crystal; system; functional; remark; result
clean (010) face of orthorhombic NiSi (Pnma, shortest axis b); "surface Ni atom (bonded to 3 Si, and to O of the adsorbate; level with the adsorbate-free surface's top heavy atom; one of 2 alike) beside reacted O3 (split into O (on Si) and 2 × O (on Ni and Si)), coverage = 0.89/nm2"; r²SCAN ΔSCF on r²SCAN+rVV10 geometries; "its lab check passed, but had no case like this; the thin slab distorts; the surface is metastable, as it has a lower form; its calibration, in a metal, may not carry over; other products may be lower"; Ni 2p3/2 core-level binding energy (CLBE, Fermi-level reference, aligned to one measured peak) 852.52 eV
bare NiAl(110); "surface Ni atom (bonded to 6 Al and 4 Ni, and to C of the adsorbate; level with the adsorbate-free surface's top heavy atom) beside reacted CF3 (split into CF2 (on Ni) and F (on Al)), coverage 1.08 per nm²"; r²SCAN ΔSCF on r²SCAN+rVV10 geometries; "its lab check passed, but had no case like this; other products may be lower"; "Ni 2p3/2 core-level binding energy (CLBE, Fermi-level reference, aligned to one measured peak) 853.60 eV; Ni 2p3/2 relative binding energy (substrate line set to zero) 0.73 eV; ΔBE_initial(Ni 2p3/2) vs. substrate peak 0.85 eV; core-hole screening contribution to the Ni 2p3/2 BE shift relative to the substrate signal -0.12 eV"